Calculated properties

r2SCAN run on Cu5AuGe [Cmmm] finished: copper 3d occupation number per atom = 9.8, centroid of the occupied Cu 3d PDOS (EF = 0) = -2.98 eV, gold 5d occupation number per atom = 9.7, centroid of the occupied Au 5d PDOS (EF = 0) = -4.86 eV, germanium 4s occupation number per atom = 1.6, centroid of the occupied Ge 4s PDOS (EF = 0) = -8.84 eV
r2SCAN+rVV10 run on BiInSe2 [R-3m] finished: ε2 at 0.5 eV excluding the intraband (Drude) term = 20, ε2 at 0.75 eV excluding the intraband (Drude) term = 20, ε2 at 1 eV excluding the intraband (Drude) term = 25, ε2 at 1.25 eV excluding the intraband (Drude) term = 30, ε2 at 1.5 eV excluding the intraband (Drude) term = 41, ε2 at 2 eV excluding the intraband (Drude) term = 45
r2SCAN run on Pd2OF2 [I41/amd] finished: energy offset between the first and second valence bands = 0.00 eV
r2SCAN run on Nb9Mo7 [Pm-3m] finished: absorption cross section per unit volume of a small sphere in water from 400 to 700 nm = 11 μm²/μm³, absorption cross section per unit volume of a small sphere in water from 700 to 1350 nm = 3.8 μm²/μm³
r2SCAN+rVV10 run on Zr2AtBr5 [Amm2] finished: hole effective mass along a = 0.092 m₀, hole effective mass along [001] = 4.6 m₀, hole effective mass along b = 34 m₀
r2SCAN run on Co5Zn3 [Cmmm] finished: average volume per atom = 11.8 Å^3/atom
r2SCAN+rVV10 run on Y5Al2Sb2 [Cmce] finished: total magnetic moment per atom = 0.10 μB per atom
r2SCAN run on BaCaNi4Si2 [P-6m2] finished: Re(ε) at 633 nm = -2.7, imaginary relative permittivity (2nk) at 633 nm = 11
r2SCAN run on Zr6GaBi2 [P-62m] finished: reflectivity for light of wavelength 450 nm = 45 %, reflectivity for light of wavelength 550 nm = 46 %, reflectivity for light of wavelength 633 nm = 57 %, reflectivity for light of wavelength 650 nm = 57 %
r2SCAN run on LaRhC2 [P41] finished: bulk modulus B0 = 150 GPa
r2SCAN run on PX-phase PbTiO3 finished: Bader partial charge averaged over Pb sites = 1.39 e, Bader partial charge averaged over Ti sites = 2.29 e, Bader partial charge averaged over O sites = -1.23 e
r2SCAN run on ZrZn11Al [C2/m] finished: unscreened free-carrier plasma energy ħω_p = 4.90 eV, minimum unscreened ħω_p over polarizations = 4.64 eV, lowest plasmon frequency = 13.44 eV, solar absorptance αs (opaque) = 37 %, luminous transmittance of a 10 nm thick film = 10 %, width of the photon-energy range with hyperbolic dispersion = 0.00 eV